Calculated properties

compound  system  functional  remark  minimum C-La distance between adsorbate C and surface La [Å]  maximum change in C–O bond length upon adsorption [Å]
CO adsorbed on hydroxylated hexagonal La2O3(0001), with 10.0 OH per nm²  coverage 0.83 per nm², intact  r2SCAN+rVV10  one of several forms of this termination; the surface is metastable, as it has a lower form  3.00  0.003